Q: What does DFT (LDA) give for a neutral Hf vacancy (site 1 of 2) in C4Hf2NbSi (space group Pmc21, No. 26) (32-atom cell) (remark: doubtful: the average over energy may be far from the value at the Fermi level itself, and can even change the other way)?
A: The D(E) averaged from about 0.4 eV below to about 0.4 eV above EF is 0.225 states/eV per atom.